Within r2SCAN, Cl on S's site next to interstitial H in zinc-blende ZnS in F-43m (charge 0, C2v symmetry, local vibrational mode: the highest of 4, an asymmetric Zn-H-Zn stretch) (remark: rough, as the stretch pulls hard on its neighbours) is found to have a harmonic wavenumber ν̃ of 1639 cm⁻¹, a harmonic mode frequency ω (64-site supercell, Brillouin zone sampled at one point) of 1639 cm⁻¹ and a harmonic frequency with the defect's H replaced by D of 1164 cm⁻¹.